First-principles data

organosilicate glass (SiCOH) with one methyl group to each Si (modelled as Si22C22O33H66), one triplet O2 molecule, at one cell's bottleneck, centred 1.83 Å from the nearest atom of the undisturbed glass, closest contact O to H 2.51 Å, at the transition state
functional: r2SCAN+rVV10
remark: the glass is a bond-switching model; the search can miss sites where the gas takes an electron or reacts; the top is approximate, as no saddle converged
molecular Bader charge: -0.03 e
molecular spin population as a fraction of that of the isolated molecule: 0.99
intramolecular bond distance: 1.224 Å
Δr_max of the host atoms: 1.06 Å
energy cost of deforming the glass: 0.14 eV

porous methylated silica glass (SiCOH) containing two CH3 groups per three Si (modeled by Si27C18O45H54), one HF molecule, transition state with a closest contact of 1.92 Å between two H atoms, at the bottleneck of one cell, centered 2.56 Å from the nearest atom of the glass before insertion
functional: r2SCAN+rVV10
remark: the glass is a bond-switching model; a lower path may be missing
molecular Bader charge: -0.02 e
intramolecular bond distance: 0.935 Å
Δr_max of the host atoms: 0.22 Å
energy cost of deforming the glass: 0.03 eV